DFT results

hybrid DFT (HSE06) predicts that interstitial Tc in diamond cubic Si (Fd-3m) (charge -1, spin 1, about Td symmetry, nucleus: Si with 4 Si at 2.35 to 2.36 Å, 8.17 Å from the atom with the most spin, mean of 12 alike) (remark: sensitive to the k-mesh) has a net spin within the atom's Voronoi cell of 0.005 electrons, a PAW-sphere s spin population of the atom of 0.001 electrons and a PAW-sphere p spin population of the atom of 0.001 electrons.

DD-PBE0 on HSE06 geometries gives a vacancy–titanium defect pair (V(O)–Ti(Hf)) in monoclinic HfO2 (P21/c, #14) (charge +1, spin 1/2, on the O site with 3 Hf at a mean 2.08 Å, about C1 symmetry, nucleus: Hf with 7 O at 2.04 to 2.24 Å, 3.43 Å from the atom with the most spin) a net spin within the atom's Voronoi cell of 0.001 electrons.

DD-PBE0 on HSE06 geometries gives a fluorine-on-oxygen substitution in ordered Hf0.5Zr0.5O2 (Pc, #7) (polar orthorhombic phase, Hf and Zr in alternate (001) planes, charge 0, spin 1/2, on the O site with 1 Hf and 2 Zr at a mean 2.11 Å, about C1 symmetry, nucleus: Zr with 6 O at 2.11 to 2.39 Å and 1 F at 2.20 Å, with the most spin) a net spin within the atom's Voronoi cell of 0.450 electrons.

hybrid DFT (HSE06) gives a vacancy–fluorine defect pair (V(Si)–F(C)) in 4H-SiC (4H polytype, charge -2, spin 1/2, on the hexagonal site of Si and the quasi-cubic site of C, about C1 symmetry, nucleus: Si with 4 C at 1.83 to 1.92 Å, 1.83 Å from the atom with the most spin) a net spin within the atom's Voronoi cell of 0.010 electrons, a PAW-sphere s spin population of the atom of -0.004 electrons, a PAW-sphere p spin population of the atom of -0.008 electrons and a d-projected spin magnetization within the atom's PAW sphere of 0.011 electrons.

r2SCAN on HSE06 geometries predicts that Au on Si's site in α-quartz SiO2 (P3221) (charge -2, spin 1/2, about C1 symmetry, nucleus: Au with 4 O at 1.97 to 2.38 Å, part of the defect and with the most spin) has a net spin within the atom's Voronoi cell of 0.566 electrons.

r2SCAN on HSE06 geometries gives Ti on Zr's site in monoclinic ZrO2 (P21/c) (charge +1, spin 1/2, about C1 symmetry, nucleus: Ti with 7 O at 1.86 to 2.29 Å, part of the defect, 2.07 Å from the atom with the most spin) (remark: a lower, rearranged state exists) a net spin within the atom's Voronoi cell of -0.034 electrons.

DD-PBE0 on HSE06 geometries gives an iron-on-silicon substitution in β-Si3N4 (P63/m, #176) (charge +1, spin 5/2, about Cs symmetry, nucleus: Si with 4 N at 1.71 to 1.76 Å, 3.23 Å from the atom with the most spin) (remark: a state with opposed spins is lower; not HSE06's ground state) a net spin within the atom's Voronoi cell of 0.009 electrons.

PBEsol on HSE06 geometries predicts that a hydrogen–vacancy defect pair (H(i)–V(O)) in sinoite (Si2N2O) (charge -2, spin 1/2, about C1 symmetry, nucleus: Si with 1 H at 1.56 Å, 3 N at 1.89 to 2.03 Å and 1 Si at 2.29 Å, with the most spin) has a net spin within the atom's Voronoi cell of 0.285 electrons.